Calculated properties

At the r2SCAN+rVV10 level, a single manganese adatom on the hydrogen-terminated (111) surface of silicon (one hydrogen atom per top-layer atom) (remark: this method missed its lab check on metal adatoms; one such structure, met by chance) shows an adsorption energy relative to the gas-phase atom after incorporation into or restructuring of the surface of -1.637 eV.

According to HISS, an O interstitial near where Al₂O₃ meets the (0001) face of GaN (3.1 Å into the amorphous Al2O3 from interface 1, the Ga face, (0001), of GaN against Al2O3, bonded to 2 Al + 1 O at charge 0, bonded to 3 Al at charge -2) (remark: one site in one model; a metastable level in HSE06; the same calculation in HSE06 missed its lab check) has a thermodynamic charge-state transition energy (0/-1) from the valence band top of GaN of 1.79 eV and a thermodynamic charge-state transition energy (-1/-2) from the valence band top of GaN of 1.01 eV.

According to PBEsol, ZB GaN containing 16.7% zinc and 16.7% hafnium (cation basis) (stress-free, one quasi-random Ga32Zn8Hf8N48 cell) (remark: not checked against measurements) has an a-axis length of 4.581 angstrom.

At the PBE0-D3(BJ)//ωB97X-D3(BJ) level, the gas-phase dissociative ionization e⁻ + InCl3(CO) → InCl3 + CO⁺ + 2 e⁻ (remark: not checked against measurements) shows a thermochemical threshold at 0 K of 14.34 eV.

According to r2SCAN+rVV10, the reaction SiMe2(nBu)(NMe2) → C8H20NSi* + H* (by C-H scission; SiMe2(nBu)(NMe2) = butyl(dimethylamino)dimethylsilane) on clean (111) facet of Cu (1.48 nm² cell) has a dTS(C–H) of the bond cleaved in the reaction of 1.68 angstrom, a minimum possible magnitude of the transition state's imaginary frequency of 988 cm^-1 and a ZPE correction to ETS (reference: separated reactants) of -0.17 eV.

At the RPBE level, carbon interstitial at an edge dislocation with Burgers vector b = 1/2⟨111⟩ in Fe [Im-3m] (Burgers vector 1/2⟨111⟩, line along ⟨112⟩, glide plane (110), one defect per 7.0 Å of line) (remark: the same calculation in r2SCAN missed its lab check; functionals differ widely in iron) shows an Eb to the dislocation, positive if attractive of 0.65 eV.

According to r2SCAN, an H atom (neighbours Zn at 1.81 Å (which has 4 O), In at 1.89 Å (5 O); nearest O at 2.72 and 2.76 Å) at an O vacancy holding one H (charge +1; as H on metal; the missing O was bonded to 2 In, 1 Ga and 1 Zn; nearest metals In at 2.1 Å, Zn at 2.2 Å, Ga at 2.2 Å, In at 2.8 Å and Ga at 3.3 Å) in melt-quenched amorphous InGaZnO₄ (quench rate 3 K/ps) (remark: such values missed their lab check, which had only other elements; a learned potential made the glass; includes a lasting rearrangement of the glass) has a ²H C_Q of 0.054 MHz and an electric field gradient asymmetry parameter of 0.21.

According to rev-vdW-DF2 on r2SCAN+rVV10 geometries, the reaction Si-Si + H2O → Si-OH + H-Si of one molecule with one Si-Si bond in Si-rich hydrogenated amorphous silicon nitride (a-SiN:H, 13 at.% H, Si₅₂N₅₆H₁₆ supercell) (at one 2.34 Å bond picked as typical, with the attacked Si bonded to 3 N and 1 Si, and the leaving Si to 2 N and 2 Si at angles of 98°, 118° and 121° to the bond) (remark: barely checked against measurements; the glass is a bond-switching model; probably about 0.2 eV too low, to judge by coupled cluster on molecules; leaves out any barrier to the bond's final parting) has an energy of the activated complex relative to the free gas and the bare glass of 1.66 eV and a ΔE‡ relative to the molecule's lowest minimum beside the bond of 0.95 eV.

At the HSE06 on r2SCAN+rVV10 geometries level, Sr₂HfO₄ in the Ruddlesden-Popper structure ((001) film at -2% biaxial strain, space group Pbca) (remark: not checked against measurements) shows a calculated energy band gap of 5.8 eV.

At the r2SCAN + a Boltzmann size-effect model level, β-WB [Cmcm] (averaged over orientations, single crystal with fully diffuse surfaces) (remark: not checked against measurements; its bulk resistivity comes from a calculation that missed its lab check) shows a 295 K resistivity of a square nanowire, 5 nm × 5 nm cross-section of 28.4 uOhm cm, a 295 K resistivity of a square nanowire, 10 nm × 10 nm cross-section of 20.6 uOhm cm, a 295 K resistivity of a square nanowire, 20 nm × 20 nm cross-section of 16.8 uOhm cm and a 295 K resistivity of a square nanowire, 50 nm × 50 nm cross-section of 14.6 uOhm cm.

At the r2SCAN level, an O atom (bonded to 1 In and 2 Ga; 2.94 Å from the defect) at an O vacancy (charge 0; the missing O was bonded to 1 In and 2 Ga; nearest metals Ga at 1.5 Å, Ga at 1.5 Å, In at 2.3 Å, Ga at 2.7 Å and Ga at 3.5 Å) in amorphous In-Ga-Zn oxide (In:Ga:Zn = 2:3:1) (remark: not checked against measurements; a learned potential made the glass; with the core hole its sign may differ) shows an O 1s binding energy shift in the initial-state approximation, relative to the O mean in the pristine film of 0.35 eV and an O 1s binding energy shift in the initial-state approximation, relative to the same atom without the defect of 0.28 eV.

At the HSE06 on r2SCAN+rVV10 geometries level, polar orthorhombic ZrO₂ doped with 3.12% Ca (cation-site basis) with both compensating (1.56%) and uncompensated (1.56%) vacancies on the O sites (stress-free, one quasi-random Zr31CaO62 cell, uniform polarization reversal with the polar and spacer layers swapping roles) shows a calculated energy band gap (at the transition state) of 2.1 eV.

According to rev-vdW-DF2//r2SCAN+rVV10, the reaction Mg(C5H5)2(g) + H* → MgC5H5* + C5H6(g) (exchange with a surface group; the molecule's C atom bonds to the surface group's H atom, and the rest of the molecule stays on the surface) at a surface N adatom on H-covered InN(0001)-2×2 with N adatoms (1.30 nm² cell) (remark: not checked against measurements; a barrierless path may exist; a higher saddle may lie on the way; the saddle covers only a later part of the step) has an Ea from the adsorbed state of 1.36 eV, a transition-state energy relative to the separated reactants of 0.40 eV, a reverse activation energy from the adsorbed products of 0.35 eV and a ΔE‡_overall, largest rise from any state to a subsequent one, desorption step included of 1.56 eV.

At the RPBE level, the molybdenum–vacancy pair moving on the titanium sublattice in α-Ti [P6₃/mmc] (path: the lowest for long-range travel) shows a diffusion energy barrier of 0.39 eV.

According to harmonic transition-state theory on RPBE//rev-vdW-DF2, CCCC(a) → CCC(a) + C(a) on the iridium (111) surface has a log10 of the forward rate constant in s⁻¹ at 200 °C of 2.0, a log10 of the forward rate constant in s⁻¹ at 300 °C of 3.9, a log10 of the forward rate constant in s⁻¹ at 400 °C of 5.3 and a base-10 logarithm of the per-site reverse rate constant in s⁻¹ at 300 °C and unit coverages of 0.3.

At the RPBE//r2SCAN+rVV10 level, the reaction PH2* → PH* + H* (decomposition of an adsorbed fragment; the group's H moves to a surface Si atom that is two bonds from its site, and its P atom bonds to a surface Si atom that is two bonds from its site) at the two atoms of one dimer (Si-PH2 and Ge-H) on otherwise clean silicon (001)-(2×1) surface (2.36 nm² cell) (remark: not checked against measurements; a bare dimer is flat rather than buckled in some state) shows an energy change of the reaction of 0.01 eV and a best-site reaction energy to the product, among the sites sampled of -0.47 eV.